- Si2N2O [Cmc21], F on O's site next to a vacancy of Si: PBE0 (-/2-) level relative to the valence band maximum 3.18 eV
- BaUTiO6 [P21/c], (100) surface, ending in Ba over O, from the bulk band edges: DFT (r2SCAN) EA 3.30 eV
- tetragonal Hf₂Al [#140], Al/Hf site exchange, charge: 0: DFT (r2SCAN) ΔE for site exchange of a nearby atom pair 1.94 eV
- Sc4C3 [I-43d], (110) surface, ending in half a plane of C over C and Sc, from the bulk band edges: hybrid DFT (HSE06) EA 2.66 eV
- rhombohedral Y₃Mn₂Sb₃O₁₄(101̄4) surface [#166], outermost layer half a layer of O, subsurface 2 O and YMn₂Sb, from the bulk band edges: r2SCAN+U E_vac − E_VBM 4.94 eV
- Hf2TiN2 [C2/m], dilute Si solute: DFT (r2SCAN) (remark: it replaces N) solution enthalpy at the solid solubility limit 3.86 eV, volume change of the host lattice 15.6 Å³ per solute atom
- orthorhombic CsBF₄ [#62], Si at the B position (SiB): r2SCAN with HSE06 band edges (+/0) level relative to the valence band maximum 6.85 eV, donor ionization energy (+/0) 3.19 eV, acceptor ionization energy (0/-) 7.62 eV, (0/-) level's depth below the conduction band minimum 2.42 eV
- rutile GeO₂ [#136], oxygen divacancy (VO–VO): DFT (r2SCAN) (remark: at or just beyond a band edge in HSE06) (0/2-) level relative to the valence band maximum 3.11 eV
- cubic CaTiO3 [Pm-3m], (210) surface, ending in half a plane of CaO over TiO2, from the bulk band edges: DFT (r2SCAN) E_vac − E_VBM 6.16 eV
- monoclinic Sr₃Al₂Bi₄(101̄) surface [#15], outermost layer AlBi, subsurface Sr: r2SCAN+rVV10 surface formation energy 0.46 J/m^2
- delafossite AgRhO2 [R-3m], (10-11) surface, ending in half a plane of Ag over O: DFT (r2SCAN) E_vac − E_F 5.39 eV
- rhombohedral MgCN₂(101̄4) surface [#166], outermost layer N, subsurface MgC: DFT (r2SCAN) perpendicular relaxation of the outermost nitrogen atoms away from the slab's central plane -0.28 Å